Simulation summary

Experimentally, CoGe2 (phase not stated) has a band gap of 0 eV (metallic, no gap).
Q: What does mTASK give for the cobalt germanide CoGe2 (#189)?
A: The computed VBM–CBM gap is 0.00 eV.

Q: What does HSE give for Sc4BiSb3S4 (I4mm)?
A: The computed VBM–CBM gap is 0.00 eV.

Task: estimate the HSE result for the molybdenum cobalt boride MoCo2B2 (#139).
Answer: computed VBM–CBM gap 0.00 eV

Task: estimate the GW (G₀W₀@HSE06) result for the lithium barium arsenide LiBaAs (#194).
Answer: computed VBM–CBM gap 1.82 eV

Q: What does GW (G₀W₀@r2SCAN) give for the sodium titanium fluoride Na3TiF7 (#160)?
A: The computed VBM–CBM gap is 8.35 eV.

Task: estimate the HSE06+D3(BJ) result for the magnesium mercury chloride MgHg2Cl6 (#12).
Answer: computed VBM–CBM gap 3.61 eV

Task: estimate the HSE result for Cs2CdMgI2Br4 (#139).
Answer: computed VBM–CBM gap 2.17 eV

Task: estimate the r²SCAN result for the magnesium cadmium tin sulfide MgCdSnS3 (#156) (+1% biaxial strain in the (11-20) plane, other dimensions held).
Answer: computed VBM–CBM gap 0.96 eV

Task: estimate the evGW0@PBEsol result for Rb2Li2CaZnSe4 (#21).
Answer: computed VBM–CBM gap 3.73 eV

Task: estimate the HSE03 result for the indium gallium aluminum phosphide In3Ga2Al2P7 (#160).
Answer: computed VBM–CBM gap 1.76 eV

Q: What does r2SCAN+SOC give for the hafnium indium boride Hf2InB2 (#65)?
A: The computed VBM–CBM gap is 0.00 eV.

Task: estimate the r²SCAN result for the cadmium mercury zinc telluride Cd2HgZnTe4 (#156) (+4.5% shear strain between [0001] and [11-20]).
Answer: computed VBM–CBM gap 0.57 eV

Task: estimate the TASK result for the silver tantalum oxide AgTaO3 (#12) (-0.8% biaxial strain in the (010) plane).
Answer: computed VBM–CBM gap 2.83 eV

Q: What does LDA+SOC give for TiAl3-type TaNi3 (-1.2% biaxial strain in the (001) plane)?
A: The computed VBM–CBM gap is 0.00 eV.

Q: What does HISS give for the gallium aluminum bismuth antimonide GaAlBiSb (#9) (+1.5% shear strain between [001] and [010])?
A: The computed VBM–CBM gap is 0.86 eV.

Task: estimate the r2SCAN0 result for the sodium rhenium oxide Na3ReO4 (#121).
Answer: computed VBM–CBM gap 3.99 eV

Q: What does HSE give for ordered Mo1.5W1.5Pt (#155)?
A: The computed VBM–CBM gap is 0.00 eV.

Q: What does TPSS give for InAl2AsPSb (#5)?
A: The computed VBM–CBM gap is 0.70 eV.

Task: estimate the DFT-LDA result for Sc2S2BrI (#25).
Answer: computed VBM–CBM gap 1.38 eV

Task: estimate the r2SCAN+D4 result for the sodium silicide NaSi (#156).
Answer: computed VBM–CBM gap 0.00 eV

Q: What does MS0 give for the calcium tantalum phosphide CaTaP2 (#166)?
A: The computed VBM–CBM gap is 0.00 eV.

Task: estimate the r2SCAN+D3(BJ) result for In4AlSbP4 (#44).
Answer: computed VBM–CBM gap 0.99 eV

Q: What does HSE give for Cd2MgS3 (P63mc)?
A: The computed VBM–CBM gap is 2.71 eV.

Task: estimate the sX-LDA result for WSiC2 (#160).
Answer: computed VBM–CBM gap 0.00 eV